Computed values

compound  symmetry  case  functional  remark  average displacement of first-nearest-neighbor atoms away from the defect site [Å]  largest atomic shift in the host crystal [Å]
monoclinic LaCaN₄  C2, monoclinic  neutral point defect La_Ca, 24 atoms per supercell  r2SCAN  -  0.029  0.061
RaThN2  P63/mmc  neutral Th-on-Ra antisite, 32-atom cell  r2SCAN  -  -0.429  0.429
hexagonal ordered TiW₀.₅Mo₀.₅Te₄  P6̄m2, hexagonal  neutral point defect V_Ti, 48 atoms per supercell  r2SCAN+rVV10  doubtful: the cell, or its vacuum, may be too small for this result  0.076  1.005
orthorhombic Ni₃CoFe₄B₄  Amm2, orthorhombic  neutral point defect Ni_Fe (next to 4 B, 1 Co, 3 Fe and 7 Ni), 36 atoms per supercell  r2SCAN  -  -0.008  0.039
Fr4TiSe4  I-42m  neutral Fr vacancy, 36-atom cell  r2SCAN  -  0.011  0.380
monoclinic ordered MgIn₀.₅Al₁.₅O₄  C2/m, monoclinic  neutral point defect V_Al (4-fold site), 28 atoms per supercell  r2SCAN  -  0.225  0.436
cubic AgLuCs₂Cl₆  Fm3̄m, cubic  neutral point defect V_Cs, 40 atoms per supercell  r2SCAN  -  0.095  0.096
La6Ge2Te3S  P-1  neutral La vacancy (next to 3 Ge and 3 Te), 36-atom cell  r2SCAN  -  0.060  0.155
tetragonal Fe₂RuScC  P4/mmm, tetragonal  neutral point defect V_Ru, 30 atoms per supercell  r2SCAN  -  -0.176  0.283
Ga2Al2P3Sb  P3m1  neutral Al-on-Sb antisite, 32-atom cell  r2SCAN  -  -0.078  0.153
rhombohedral SrB₂NbO₆  R3̄, rhombohedral  neutral point defect V_B, 30 atoms per supercell  r2SCAN  -  0.364  0.391
orthorhombic Cu₃Au  Pmmm, orthorhombic  neutral point defect Au_Cu (next to 4 Au and 8 Cu), 32 atoms per supercell  r2SCAN  -  0.060  0.118
hexagonal Al₃IrMg₂  P6₃/mmc, hexagonal  neutral point defect Ir_Al, 36 atoms per supercell  r2SCAN  -  -0.019  0.161
BaAuSn  Imm2  neutral Au vacancy, 24-atom cell  r2SCAN  -  0.072  0.137
tetragonal Bi₂Pt₇CaP₂  I4/mmm, tetragonal  neutral point defect Ca_Bi, 24 atoms per supercell  r2SCAN  -  0.004  0.058
hexagonal Ga₂CuHf₆  P6̄2m, hexagonal  neutral point defect V_Ga, 27 atoms per supercell  r2SCAN  -  -0.080  0.217
trigonal TiZrHf₄N₆  P3, trigonal  neutral point defect Ti_Hf (site 1 of 2), 36 atoms per supercell  r2SCAN  -  -0.024  0.029
monoclinic Mo₃TaSe₆Te₂  Cm, monoclinic  neutral point defect Te_Mo (site 1 of 3), 24 atoms per supercell  r2SCAN+rVV10  -  0.238  0.345
monoclinic Ti₃SiO₈  P2/m, monoclinic  neutral point defect V_O (site 2 of 4), 48 atoms per supercell  r2SCAN  -  0.252  0.266
monoclinic Mo₁₀Si₅P  C2, monoclinic  neutral point defect V_Si (next to 10 Mo), 32 atoms per supercell  r2SCAN  -  -0.042  0.130
trigonal FeMn₄Ge₃  P3̄1m, trigonal  neutral point defect V_Mn (8-fold site), 32 atoms per supercell  r2SCAN  -  -0.070  0.085
tetragonal Cu₂Sr₅O₈  I4/mmm, tetragonal  neutral point defect V_Sr (site 1 of 2), 45 atoms per supercell  r2SCAN  -  0.101  0.321
orthorhombic W₃Ta₁₃  Amm2, orthorhombic  neutral point defect V_W (next to 7 Ta and 1 W), 32 atoms per supercell  r2SCAN  -  -0.094  0.132
rhombohedral Pb₄Mg₃S₇  R3̄m, rhombohedral  neutral point defect V_Mg (site 2 of 2), 42 atoms per supercell  r2SCAN  -  0.196  0.278